PBE run on rocksalt strontium monotelluride, (110)-plane biaxial strain: +2.4%, cell clamped out of plane finished: reciprocal of the direction-averaged inverse hole effective mass = 0.364 m_0, E_strained − E_unstrained = 9.742 meV/atom, average in-plane normal stress (+ tensile, − compressive) = 1.665 GPa
PBE run on tetragonal Cs2 Hg1 O2 (space group I4/mmm, No. 139) finished: reciprocal of the direction-averaged inverse hole effective mass = 1.724 m_0
PBEsol run on wurtzite AlN (space group P63mc) finished: reciprocal of the direction-averaged inverse hole effective mass = 0.651 m_0, G_Hill = 119.3 GPa, E_VRH = 299.0 GPa, elastic stiffness c11 = 379.9 GPa, elastic stiffness c12 = 137.3 GPa, elastic stiffness c13 = 107.2 GPa; vs measured: shear modulus 131 GPa, Young's modulus 345 GPa (bulk value), C11 390 GPa (wurtzite), C12 140 GPa, C13 100 GPa
PBEsol run on tetragonal rutile tin(IV) oxide, (001)-plane biaxial strain: +3%, cell clamped out of plane finished: reciprocal of the direction-averaged inverse hole effective mass = 1.484 m_0, E_strained − E_unstrained = 23.19 meV/atom, average in-plane normal stress (+ tensile, − compressive) = 9.646 GPa
PBE run on hexagonal La2O2S (space group P-3m1) finished: reciprocal of the direction-averaged inverse hole effective mass = 1.621 m_0
LDA (VWN) run on trigonal Ca1 P2 Zn2 (space group P-3m1, No. 164), uniaxial strain ε = -1% along [0001] finished: reciprocal of the direction-averaged inverse hole effective mass = 0.215 m_0
r²SCAN+D4 run on tetragonal CsAuI3 perovskite (space group I4/mmm, No. 139) finished: reciprocal of the direction-averaged inverse hole effective mass = 0.147 m_0
LDA run on tetragonal K1 Na1 Te1 (space group P4/nmm, No. 129) (remark: doubtful) finished: reciprocal of the direction-averaged inverse hole effective mass = 0.629 m_0